r²SCAN+rVV10 predicts that triclinic C16H18CuO10 in P-1, no. 2 has a site-resolved magnetic moment (Cu) of 0.69 μB.

r²SCAN+rVV10 gives K2AmCl8 in C2/m a site-resolved magnetic moment (Am) of 5.11 μB.

r²SCAN+rVV10 predicts that triclinic Cl8CuNa2Pu in P-1, no. 2 has a site-resolved magnetic moment (Cu) of -0.58 μB and a site-resolved magnetic moment (Pu) of 3.86 μB.

r²SCAN predicts that Co3Ir2 in R-3m has a site-resolved magnetic moment (Ir) of 0.49 μB.

r²SCAN+U gives Ag7CuF12 in P-1 a site-resolved magnetic moment (Cu) of 0.77 μB.

r²SCAN+U+rVV10 predicts that monoclinic Br6CaRbTi in C2/c, no. 15 has a site-resolved magnetic moment (Ti) of 0.89 μB.

r²SCAN gives hexagonal Al2Cu4SrZr in P-6m2, no. 187 a site-resolved magnetic moment (Sr) of 0.05 μB and a site-resolved magnetic moment (Zr) of 0.05 μB.

r²SCAN predicts that orthorhombic Fe5RuTa6 in Cmmm, no. 65 has a site-resolved magnetic moment (Ru) of 0.12 μB.